Na2MgZrSe4 (space group P2/m), +1% biaxial strain in the (010) plane, other dimensions held | r2SCAN (remark: doubtful) | direction-averaged optical dielectric constant 6.498 | n∞ (orientational average) 2.549
Cs3AuI2 (space group I4/mmm) | HSE06 | lowest optical phonon frequency at Γ (imaginary shown as negative) 16.83 cm⁻¹
GaAl₃N₄ (space group P3m1), +1.5% uniaxial strain along [0001] | r2SCAN | average lateral strain -0.273 %
IrRhHgGa (space group F4̄3m) | vdW-DF2 (remark: without LO-TO splitting) | highest optical phonon frequency at Γ 153 cm⁻¹
HgHf₂Ti (space group P4/mmm) | HSE06 | formation energy per atom -0.1 eV per atom
ZnTaVO₆ (space group P1), +3% biaxial strain in the (001) plane | PBEsol | static dielectric constant 17
TiNbC (space group Cm) | r2SCAN | average volume per atom 14 Å^3/atom
SnO2 (space group Pbca), +0.5% biaxial strain in the (001) plane | SevenNet-l3i5 (machine-learned potential) | lowest optical phonon frequency at Γ (imaginary shown as negative) 79.98 cm⁻¹